1. W2PtPd3 (No. 25), (110) slab, 6.8 Å thick: PET-MAD-S 1.6 (machine-learned potential) surface energy per unit area 2.2 J m⁻²
2. SrPt2Si (No. 180): PET-OMAD-S (machine-learned potential) compression modulus 126 GPa
3. Pb3S2Se (P21/m), (010) surface, 4.2 Å film: HSE06 (remark: doubtful: it includes the strain energy of another functional's geometry) surface energy per unit area 0.2 J m⁻²
4. SnGeSe3 (P21/c), sheet, 2 layers: rVV10 hole effective mass m_h* harmonically averaged over directions 0.714 mₑ
5. In7N6As (No. 1), O at the N position (ON) (site 3 of 6), substituted fraction x = 1/12: PBEsol DOS within ~0.4 eV of E_F 0.104 states/eV per atom
6. face-centered cubic Ag, (311) slab, 8.6 Å thick: PBEsol surface energy per unit area 1.2 J m⁻² [lab value: Ag (Fm-3m): mean surface energy 1.12 J/m² (solid at melting point)]
7. Ge13C (I-4m2), Ga substituting for Ge (site 4 of 7), 1 in 26: r2SCAN lattice constant a 3.891 angstrom, lattice parameter c 39.02 angstrom, average distance from the dopant site to its 4 nearest neighbors 2.423 angstrom, ΔV_atom/V_atom -0.044 %
8. Sc2CuNi5Ge (No. 8): PBEsol cell volume per atom 13 Å^3/atom
9. AsO2, Br substituting for O (site 1 of 3) in a sheet, 1 in 16: LAK (remark: doubtful) IP 6.8 eV
10. SrGeF6 (No. 166): r2SCAN enthalpy of formation -3.3 eV/atom
11. HfNiSi3 (Cmmm): PBEsol DOS within ~0.2 eV of E_F 0.203 states/eV per atom
12. Ag2Zn2TeO6 (C2/m): r2SCAN+D3(BJ) enthalpy of formation -1.1 eV/atom
13. ZrTi4 (C2/m), Sc substituting for Ti, 1 in 24: TM (remark: doubtful: it includes the strain energy of another functional's geometry) substitutional energy 0.2 eV
14. Sc6Sn2Si (No. 189), (10-10) slab, 19.9 Å thick: PET-OMAD-S (machine-learned potential) surface energy per unit area 1.3 J m⁻²
15. CaLaAsSe (No. 160): SevenNet-l3i5 (machine-learned potential) (remark: without LO-TO splitting) highest optical phonon frequency at Γ 188 cm-1
16. HfZrVS6 (No. 146), neutral vanadium-on-Hf antisite, supercell size: 36 atoms: rVV10 DOS within ~0.4 eV of E_F 0.440 states/eV per atom, degree of spin polarisation around E_F 81.03 %, net magnetic moment of the simulation cell (spin only) 5.001 μ_B, maximum atom-resolved spin moment 1.317 μ_B